Compound & Symmetry & Case & Theory & Remark & Result \\
\hline
rutile vanadium dioxide & P4$_{2}$/mnm & Fe$_{V}$, 1-in-8 replacement & GGA-PBEsol & doubtful & density of states within about 0.4 eV of the Fermi level 0.522 states/eV per atom; spin polarisation near the Fermi level 55.71 %; net spin moment of the cell 3.973 μB; largest spin moment on one atom 0.693 μB \\
strontium calcium cadmium phosphide SrCaCd$_{2}$P$_{3}$ & Cm & - & r²SCAN & - & volume 24 Å³ per atom \\
magnesium indium vanadium oxide MgInVO$_{4}$ & Imma & Pb$_{In}$, 1-in-4 replacement & GGA-PBEsol & - & density of states within about 0.4 eV of the Fermi level 0.345 states/eV per atom; spin polarisation near the Fermi level 98.33 %; net spin moment of the cell 7 μB; largest spin moment on one atom 1.638 μB \\
vanadium molybdenum chromium nitride VMo$_{2}$CrN$_{4}$ & P$\bar{6}$m2 & Nb$_{Mo}$, 1-in-8 replacement & HSE & - & density of states within about 0.4 eV of the Fermi level 0.335 states/eV per atom \\
Ru-Pt-Ni-Al compound RuPtNi$_{2}$Al$_{2}$ & P4mm & (110)-oriented surface, film thickness 5.9 Å & HSE & - & work function 4.9 eV \\
LaFeSi3 & I4mm & - & v2-sregTM & - & density of states within about 0.4 eV of the Fermi level 0.472 states/eV per atom \\
scandium indium gallium nitride ScIn$_{2}$Ga$_{2}$N$_{5}$ & Cm & - & HSE & doubtful & hole mass (harmonic mean over directions) 0.577 m_e \\
Sr$_{4}$Sb$_{2}$N & I4/mmm & - & SCAN+rVV10 & - & density of states within about 0.2 eV of the Fermi level 0.599 states/eV per atom \\
platinum bismuth selenide Pt$_{3}$Bi$_{2}$Se$_{2}$ & I2$_{1}$3 & Br$_{Se}$, 1-in-8 replacement & GGA-PBEsol & - & substitution energy 0.6 eV \\
Mo$_{3}$WP$_{6}$As$_{2}$ & Cm & neutral As$_{Mo}$ (site 3 of 3), relative to the pure elements, supercell of 36 atoms & r²SCAN+SOC & doubtful: it includes the strain energy of another functional's geometry & formation energy 4.1 eV \\
calcium lanthanum ruthenium oxide CaLa$_{2}$RuO$_{6}$ & P2$_{1}$/c & neutral Ca$_{Ru}$, cell size N$_{atoms}$ = 40 & r²SCAN & - & net spin moment of the cell 8 μB; largest spin moment on one atom 1.698 μB \\
Pb3Se2Te & P-3m1 & (11-20) surface, 6.6 Å film & HSE & - & calculated band gap 0.3 eV \\
hafnium zirconium titanium nitride HfZrTi$_{2}$N$_{4}$ & P4/mmm & Mo$_{Ti}$, 1-in-8 replacement & HSE12s & - & density of states within about 0.4 eV of the Fermi level 0.348 states/eV per atom \\
Lu2Pt & Pnma & (010) surface, 9.2 Å film & HSE & - & work function 3.2 eV \\
Rb$_{2}$PBr$_{5}$ & I4mm & - & GGA-PBEsol & - & lowest optical phonon at the zone centre (negative if imaginary) 25.73 cm⁻¹; mean electronic relative permittivity 3.675; long-wavelength refractive index (mean over directions) 1.917; birefringence (extraordinary less ordinary index) -0.235 \\
(001) CmAs surface & Fm$\bar{3}$m & film thickness 5.8 Å & LDA & - & magnetic moment 3.5 μB per atom \\
Au-Ag-Al compound Au$_{8}$Ag$_{3}$Al$_{2}$ & Cmmm & - & MACE-MPA-0 (machine-learned potential) & without LO-TO splitting & highest zone-center phonon 278 cm⁻¹ \\
Ag-In-Bi compound AgInBi & F$\bar{4}$3m & neutral V$_{Ag}$, relative to the pure elements, supercell of 24 atoms & GGA-PBEsol & - & formation energy 0.1 eV \\
La-Ir-Al compound LaIr$_{2}$Al$_{2}$ & P4/nmm & (100)-oriented surface, film thickness 12.8 Å & r²SCAN & - & surface energy 1.6 J/m² \\
CrRu2 & Pnma & - & TM & doubtful: it includes the strain energy of another functional's geometry & formation energy 0.1 eV per atom \\
GaAlS$_{2}$I$_{2}$ & Pc & - & r²SCAN+D3(BJ) & - & bulk modulus 18 GPa \\
Sn$_{4}$SeTe$_{3}$ & P2/c & neutral V$_{Te}$ (site 3 of 3), cell size N$_{atoms}$ = 32 & HSE & - & calculated gap between filled and empty levels 0.000 eV \\
Pt-Au compound Pt$_{2}$Au & P$\bar{3}$m1 & (0001)-oriented surface, film thickness 7.0 Å & HSE & doubtful: the k-mesh, or the interpolation on it, may be too coarse & work function 6.1 eV \\
calcium zinc aluminum germanide Ca$_{3}$ZnAl$_{3}$Ge$_{2}$ & P$\bar{6}$2m & - & MACE-MPA-0 (machine-learned potential) & - & lowest optical phonon at the zone centre (negative if imaginary) 93.20 cm⁻¹ \\